Calculated properties

compound & symmetry & system & theory & remark & result \\
\hline
RhAl & Pm-3m & free-standing 0.42 nm thick (110) film, 2 atomic layers, 300 K, current along [1-10] & PBEsol + non-self-consistent spin-orbit coupling on rescaled r2SCAN geometries & not checked against measurements & Sharvin conductance per unit width with EF shifted by -0.2 eV 5.04 G₀/nm; Sharvin conductance per unit width with EF shifted by -0.1 eV 5.26 G₀/nm; Sharvin conductance per unit width with EF shifted by +0.1 eV 5.78 G₀/nm; Sharvin conductance per unit width with EF shifted by +0.2 eV 6.51 G₀/nm \\
baddeleyite-type HfO2 & - & tungsten interstitial (W_i), charge -1, spin 1/2, about C1 symmetry, nucleus: O with 4 Hf at 2.15 to 2.26 Å, 3.03 Å from the atom with the most spin & PBEsol on HSE06 geometries & - & a_iso(¹⁷O) -40.5 MHz; ¹⁷O anisotropic hfi parameter (A∥ − a)/2 -6.78 MHz; ¹⁷O CQ -0.57 MHz; spin-up minus spin-down electron count in the atom's Voronoi cell 0.071 electrons \\
gaseous [(LiI)2]⁻ & - & doublet, rearranged, anion of: lithium iodide dimer & ωB97X-D3(BJ) & - & ZPE correction 0.079 eV \\
a 2-atom Pt cluster on Pt(111) & - & lowest flat-lying form & r2SCAN+rVV10 & the program warned about an electronic state & d_min(Pt-Pt) in the cluster 2.60 Å; d_min to surface Pt 2.54 Å; net Bader charge of the cluster -0.08 e; net Hirshfeld spin moment of the cluster 0.0 μB; adhesion energy of the cluster to the support, without cluster relaxation energy (positive = attractive) 6.99 eV \\